Simulation summary

LAK run on TiMo3CN3 in P3m1, No. 156, (0001) biaxial strain, ε = +1.6% finished: DOS within ~0.2 eV of EF = 0.341 states/eV per atom
HSE06 run on Li4MnCo3O8 in R-3m, No. 166, (0001)-plane biaxial strain: -3%, cell clamped out of plane finished: computed band gap Eg = 0.00 eV
r2SCAN run on cubic CaF2, shear strain of +6.75% between the [001] and [110] directions finished: strain energy = 6.748 meV/atom, shear stress = 2.367 GPa
PBE+D3(BJ) run on VSnSe4 in P-3m1, No. 164, (0001) biaxial strain, ε = +1.5% finished: strain along the (0001) plane normal = -1.605 %
PBE run on Y2NiSi3 in P6/mmm, No. 191 finished: formation energy = -0.86 eV per atom
PBEsol run on Fe3Ni4Pt in I4/mmm, No. 139 finished: computed band gap Eg = 0.00 eV
PBE run on SiSbAsO7 in P63, No. 173, (11-20) biaxial strain, ε = +1.6% finished: strain along the (11-20) plane normal = -0.857 %
r2SCAN run on SrAl2ZrO6 in I-42m, No. 121, lattice parameters set to BaAl2ZrO6 values finished: nearest-neighbor distance averaged over all atoms = 2.014 angstrom, mean Sr-site bond distance (CN = 12) = 2.702 angstrom